{"formula": "delafossite CuInO2", "sg": "R-3m, No. 166", "case": "neutral vacant O site, 28-atom cell", "xc": "PBE0+D3(BJ)-ATM", "theoretical largest spacing between adjacent energy levels near the Fermi level [eV]": 2.987, "theoretical E_gap (HOMO-LUMO) [eV]": 2.987}